Computed values

| compound | space group | case | functional | remark | result |
|---|---|---|---|---|---|
| polar orthorhombic (Pca21) Hf0.5Zr0.5O2 with Ba on 3.12% of the cation sites and compensating vacancies on 1.56% of the O sites | - | (111) film at +2% biaxial strain, one quasi-random Zr16Hf15BaO63 cell, uniform polarization reversal with the polar and spacer layers swapping roles | r2SCAN+rVV10 | not checked against measurements | energy of the reversed state relative to the start, with the dopants left in place 17.3 meV per formula unit; spontaneous polarization (half the charge switched along c) 44.7 μC/cm²; spontaneous polarization (normal to the film) 25.4 μC/cm² |
| amorphous-phase Ga$_{2}$O$_{3}$ | - | O atom (bonded to 3 Ga; 3.89 Å from the defect) at interstitial H (charge +1; as a hydroxyl; nearest metals Ga at 2.4 Å, Ga at 2.5 Å, Ga at 2.8 Å, Ga at 3.0 Å and Ga at 3.1 Å) | LAK on r2SCAN geometries | such values missed their lab check; a learned potential made the glass; includes a lasting rearrangement of the glass | quadrupole coupling C_Q of ¹⁷O 5.68 MHz |
| amorphous In-Ga-Zn oxide (In:Ga:Zn = 10:1:1) | - | In atom (bonded to 6 O; 3.68 Å from the defect) at an O vacancy holding one H (charge +1; as H on metal; the missing O was bonded to 1 In, 1 Ga and 1 Zn; nearest metals Ga at 1.8 Å, Zn at 2.0 Å, In at 2.2 Å, In at 3.3 Å and In at 3.7 Å) | LAK on r2SCAN geometries | such values missed their lab check, which had only other elements; a learned potential made the glass; the structure isn't a minimum in HSE06 | quadrupole coupling C_Q of ¹¹⁵In 268 MHz |
| 4H-SiC | P63mc | vanadium (V, which isn't a vacancy) on Si's site next to interstitial F, 4H polytype, charge -2, spin 1, on the hexagonal site of Si, about Cs symmetry, nucleus: Si with 4 C at 1.84 to 1.89 Å, 3.08 Å from the atom with the most spin, mean of 3 alike | DD-PBE0 on HSE06 geometries | the isotropic part lacks core polarization | isotropic ²⁹Si hyperfine coupling a -16.3 MHz; axial ²⁹Si hyperfine coupling b (A∥ = a + 2b) -0.82 MHz |
| near-interface V_O–S complex for SiO$_{2}$ on polar-face 4H-SiC | - | in a-SiO$_{2}$ 0.9 Å from interface 1, the Si-face 4H-SiC(0001)/a-SiO$_{2}$ interface | DFT-HSE06 | one site in one model; one charge is only metastable; this method missed its lab check | transition level above valence band of 4H-SiC (+1/0) -0.30 eV |
| (110) surface of ZnF$_{2}$ | - | reaction Zn(PMe3)2* + 2 F* → Zn vacancy + ZnF2(PMe3)2(g) at a top Zn atom (originally bonded to 5 F), lateral cell area of 1.65 nm² | rev-vdW-DF2//r2SCAN+rVV10 | not checked against measurements; a state may be metastable | desorption energy of the etch product 3.17 eV |
| amorphous indium gallium zinc oxide with an atomic ratio of In:Ga:Zn = 5:1:6 | - | O atom (bonded to 3 In and 1 Zn; 3.57 Å from the defect) at an O vacancy holding one H (charge +1; as H on metal; the missing O was bonded to 3 In and 1 Ga; nearest metals Ga at 1.7 Å, In at 2.4 Å, In at 2.4 Å, In at 2.8 Å and Zn at 3.5 Å) | DFT-r2SCAN | such values missed their lab check; a learned potential made the glass; the sign means little, as η is near 1 | quadrupole coupling C_Q of ¹⁷O -2.39 MHz; field-gradient asymmetry η 0.95 |
| reaction Ru(cymene)* + O* → Ru(cyclo[C(C(CH3)2)CHCHC(CH3)CHCH])* + OH* on Ru(10-11) | - | cymene: p-cymene | harmonic transition-state theory on r2SCAN+rVV10//rev-vdW-DF2 | the same calculation in rev-vdW-DF2 missed its lab check on barriers; an adsorbate's ring lies on the surface, and has nearly left its metal; the barrier may be too low, as DFT didn't follow the whole path | log10 of the backward rate constant in s⁻¹ (300 °C, per site at unit coverages) -2.3 |
| shorted parallel-plate capacitor made of (0001)-oriented WZ GaN and (111)-oriented, vanadium-terminated VN electrodes | - | 8 cation planes thick, rock-salt VN strained to fit the film, single domain, planes counted from the interface that the polarization points away from | r2SCAN+rVV10 | not checked against measurements; an interface reacted | mean cation Bader charge in cation plane 7 1.47 e; mean cation Bader charge in cation plane 8 0.82 e |
| polar orthorhombic HfO$_{2}$ | Pca2$_{1}$ | strontium substituting for hafnium, net magnetization 2 μB (q = +2), 1 μB (q = +1), metastable geometry for q = +1 | DD-r2SCAN | the same atoms are lower as another defect; from an extrapolated curve; such values missed their lab check | relaxation energy (charge +2, from the geometry of charge +1) 1.27 eV; Huang Rhys factor (charge +2, from the geometry of charge +1) 38 |
| amorphous indium gallium oxide with an atomic In:Ga ratio of 1:1 | - | metal atom (of those within 4 Å) whose 1s level changes most at an O vacancy (charge +2) | r2SCAN ΔSCF | not checked against measurements; a learned potential made the glass; some sites aren't minima in HSE06; some sites include a lasting rearrangement of the glass | scatter (1σ) of the core-level In 3d binding-energy shift (over 27 sites where that is In) 0.36 eV |
| Pca2₁ ZrO$_{2}$ with Sc on 6.25% and Mo on 3.12% of the cation sites | - | zero stress, single Zr$_{29}$Sc$_{2}$MoO$_{64}$ SQS, homogeneous polarization switching via the tetragonal phase | r2SCAN+rVV10 | - | volume per cation site (at the transition state) 33.92 Å³; theoretical band gap (at the transition state) 2.5 eV |